DFT results

Compound; System; Theory; Remark; Energy change from the stoichiometric interface (relative to O2 and H2 at 0 K, uncorrected) [eV per OH added]
a shorted capacitor of polar (Pca21) Hf0.5Zr0.5O2 (111) between Rh(111) electrodes; 6 cation planes thick, ordered alloy, fcc Rh strained to fit the film, abrupt single-domain model, polarization counted from cubic fluorite, with 1/2 O added and 1/2 H added for each outermost cation at its top interface, polarized away from the top interface; RPBE on r²SCAN+rVV10 geometries; "not checked against measurements; includes any change in the interface's reconstruction"; -1.95